Computed values

* In2Sn, film with its surfaces parallel to the (001) planes, about 7 Å thick ({110} on the underlying tetragonal axes): RPBE DOS within ~0.2 eV of E_F 0.475 states/eV per atom